Calculated properties

## NbTaN in P31m, #157, neutral Vac_Ta, simulation box of 27 atoms
DFT (r2SCAN) results
electronic DOS in a window of about ±0.4 eV centered on the Fermi energy: 0.360 states/eV per atom

## GaNaCs2Cl6 in R-3m, #166
DFT-PBE results
hole conductivity effective mass (directional harmonic mean): 2.494 m0